DFT results

Within GGA-PBEsol, Ag2MgHgAs2S6 (space group P1) (+1.5% uniaxial strain along [100]) is found to have a CBM effective mass of 0.43 m_0.

RbAgF3 (space group Pm-3m) (+1% uniaxial strain along [111]) was studied in SevenNet-0 (machine-learned potential), where its energy difference ΔE with respect to the unstrained lattice equals 0.134 meV per atom and its uniaxial stress (tension positive) equals 0.237 GPa.

ZrTiO$_4$ (zirconium titanate) (space group P$\bar{4}$m2) was studied in DFT-LDA (remark: doubtful), where its reciprocal of the direction-averaged inverse hole effective mass equals 1.505 m_0.

Within GGA-PBEsol, NbNiAl$_2$ (space group I$\bar{4}$m2) is found to have an average DOS within approximately ±0.2 eV of the Fermi level of 0.857 states/eV per atom and a Fermi velocity averaged over the Fermi surface of 2.981 10⁵ m/s.